Computed values

| Crystal | Symmetry | Case | Method | Remark | Result |
|---|---|---|---|---|---|
| Zn2CaNa2O4 | C2/m, No. 12 | neutral zinc self-interstitial, 27-atom cell, from the pure elements | r2SCAN-L | doubtful: it includes the strain energy of another functional's geometry | E_form 1.8 eV |
| AgPt2Y5 | I4/mcm, No. 140 | neutral yttrium-on-silver antisite defect, 32-atom cell | r2SCAN | - | average outward breathing displacement of the defect's nearest neighbours 0.091 Å; maximum atomic displacement in the host lattice 0.209 Å |
| ZrHf5Sc2N8 | I4/mmm, No. 139 | - | PBEsol | - | mean atomic volume 11 A^3/atom |
| Cu7Ag2(100) surface | C2/m, No. 12 | 15.6 Å film | HSE06 | doubtful: it includes the strain energy of another functional's geometry | surface formation energy 1.2 J/m2 |
| NiCu2SiO5 | C2/m, No. 12 | - | PET-OMat-S (machine-learned potential) | - | GH 43.09 GPa; E_Hill 114.9 GPa; ν_VRH 0.333; longitudinal wave velocity of the polycrystalline aggregate 6.075 km/s; vt (polycrystal) 3.038 km/s; elastic-constant Debye temperature TD 448.1 K |
| SnLu2Cl2 | P-3m1, No. 164 | nanosheet, 2 layers | rev-vdW-DF2 | - | energy of cleavage 0.2 J/m2 |
| Fe7Ni2 | P-3m1 | - | r2SCAN-L | doubtful: it includes the strain energy of another functional's geometry | ΔEf 0.0 eV atom⁻¹ |
| ZnCd4S4Se(010) surface | Imm2, No. 44 | 8.1 Å film | PBEsol | - | surface formation energy 0.4 J/m2 |
| PdIr2Y3 | C2/m, No. 12 | substitutional platinum on the palladium site, 1 in 4 | PBEsol | - | substitution energy -0.5 eV |
| In5NP2As2 | Cm, No. 8 | neutral indium self-interstitial, 30-atom cell | HSE06 | - | calculated max. energy gap near EF 0.358 eV; calculated ε(lowest unoccupied) − ε(highest occupied) 0.000 eV |
| monoclinic AlNbO4 | C2/m | Hf substituting for Al, 1 in 6 | r2SCAN | - | cell parameter a 12.25 Å; b-axis length 3.802 Å; lattice constant c 6.576 Å; average distance from the impurity site to the 6 nearest atoms 2.063 Å; relative change in volume per atom 3.450 % |
| Au3In | Fm-3m, No. 225 | - | OFR2 | - | ΔEf -0.1 eV atom⁻¹ |
| ZnPd2Fe | P4/mmm, No. 123 | - | PBEsol | - | N(E) within ~0.2 eV of EF 0.501 states/eV per atom; average Fermi velocity 4.961 10⁵ m/s; electron spin polarization in an energy window around EF -50.10 %; GH 76.64 GPa; E_Hill 201.4 GPa; elastic stiffness constant C11 292.4 GPa |
| Hf5SSe8Te | Cm, No. 8 | nanosheet, 2 layers | r2SCAN+rVV10 | - | VBM depth below vacuum 5.8 eV |
| LaCaPTe(11-20) surface | R3m, No. 160 | 19.5 Å film | mBEEF | - | electron affinity χ 3.1 eV |
| Sn2Si4CGe5 | R3, No. 146 | neutral oxygen interstitial defect, 24-atom cell, from the pure elements | BEEF-vdW | doubtful: it includes the strain energy of another functional's geometry | E_form -2.8 eV |
| Zn2ScBa | P4/mmm, No. 123 | - | PET-OMAD-S (machine-learned potential) | - | ΔEf -0.2 eV atom⁻¹ |
| GaAl5AsP5 | R3, No. 146 | - | HSE06 | doubtful: it includes the strain energy of another functional's geometry | formation energy referenced to the R3 phases of Ga6AsP5 and Al6AsP5 2.898 meV/atom |
| Ba6As4BiSb | P31m | - | HSE06 | - | formation energy referenced to the P-62m phases of Ba3As2Bi and Ba3As2Sb 0.717 meV/atom |
| Cu2AgCo(11-20) surface | R3m, No. 160 | 7.8 Å film | r2SCAN | - | mean distance to the closest neighbouring atom 2.456 Å; film thickness (nucleus to nucleus) 7.238 Å; shortest interatomic distance d_min 2.301 Å |
| Al4NiSc(110) surface | P2_1/m, No. 11 | 3.8 Å film | AM05 | - | work function φ 3.8 eV |
| AlGa2NAs2 | Cm, No. 8 | neutral arsenic vacancy (next to 1 Al and 3 Ga), 36-atom cell, from the pure elements | r2SCAN | - | E_form 3.1 eV |
| Mg2CdS2Se | Cmc21 | (100) surface, 12.3 Å film | r2SCAN+D4 | - | VBM depth below vacuum 6.4 eV |
| Sn2Au5Sb2 | C2/m, No. 12 | - | PBEsol | - | incompressibility 82 GPa |